First-principles data

r²SCAN predicts that orthorhombic Y2Mo3O12 (Pbcn) has a centroid of the Y-projected phonon DOS of 183 cm-1, a centroid of the Mo-projected phonon DOS of 302 cm-1 and a centroid of the O-projected phonon DOS of 415 cm-1. r²SCAN gives Sr<sub>3</sub>CaCu<sub>2</sub>O<sub>6</sub> (Cm) a centroid of the Sr-projected phonon DOS of 155 cm-1, a centroid of the Ca-projected phonon DOS of 202 cm-1, a centroid of the Cu-projected phonon DOS of 224 cm-1 and a centroid of the O-projected phonon DOS of 358 cm-1. r2SCAN+U predicts that MgFeGe<sub>2</sub>O<sub>6</sub> (C2/c) has a centroid of the Mg-projected phonon DOS of 308 cm-1, a centroid of the Fe-projected phonon DOS of 212 cm-1, a centroid of the Ge-projected phonon DOS of 296 cm-1 and a centroid of the O-projected phonon DOS of 476 cm-1. r²SCAN gives SrCuScSe2S (Cmcm) a centroid of the Sr-projected phonon DOS of 104 cm-1, a centroid of the Cu-projected phonon DOS of 123 cm-1, a centroid of the Sc-projected phonon DOS of 189 cm-1, a centroid of the Se-projected phonon DOS of 140 cm-1 and a centroid of the S-projected phonon DOS of 247 cm-1. r²SCAN predicts that BaPdSi (P2<sub>1</sub>3) has a centroid of the Ba-projected phonon DOS of 83 cm-1, a centroid of the Pd-projected phonon DOS of 123 cm-1 and a centroid of the Si-projected phonon DOS of 262 cm-1. r²SCAN gives Nb<sub>4</sub>VS<sub>8</sub> (P6<sub>3</sub>/mmc) a centroid of the Nb-projected phonon DOS of 212 cm-1, a centroid of the V-projected phonon DOS of 226 cm-1 and a centroid of the S-projected phonon DOS of 302 cm-1. r²SCAN gives InSbO<sub>4</sub> (indium antimonate) (Cmmm) a centroid of the In-projected phonon DOS of 181 cm-1, a centroid of the Sb-projected phonon DOS of 234 cm-1 and a centroid of the O-projected phonon DOS of 461 cm-1. r2SCAN+U predicts that SrMgV(PO4)2 (P-1) has a centroid of the Sr-projected phonon DOS of 128 cm-1, a centroid of the Mg-projected phonon DOS of 308 cm-1, a centroid of the V-projected phonon DOS of 264 cm-1, a centroid of the P-projected phonon DOS of 642 cm-1 and a centroid of the O-projected phonon DOS of 512 cm-1. r²SCAN gives CoMn2Ti2S8 (C2/m) a centroid of the Co-projected phonon DOS of 142 cm-1, a centroid of the Mn-projected phonon DOS of 192 cm-1, a centroid of the Ti-projected phonon DOS of 178 cm-1 and a centroid of the S-projected phonon DOS of 242 cm-1. r²SCAN predicts that CaMg<sub>4</sub>S<sub>5</sub> (C2/m) has a centroid of the Ca-projected phonon DOS of 209 cm-1, a centroid of the Mg-projected phonon DOS of 214 cm-1 and a centroid of the S-projected phonon DOS of 227 cm-1. r²SCAN predicts that Ca<sub>3</sub>Al<sub>3</sub>N<sub>5</sub> (P-1) has a centroid of the Ca-projected phonon DOS of 210 cm-1, a centroid of the Al-projected phonon DOS of 440 cm-1 and a centroid of the N-projected phonon DOS of 508 cm-1. r²SCAN gives HfP<sub>2</sub> (hafnium diphosphide) (Pnma) a centroid of the Hf-projected phonon DOS of 134 cm-1 and a centroid of the P-projected phonon DOS of 286 cm-1.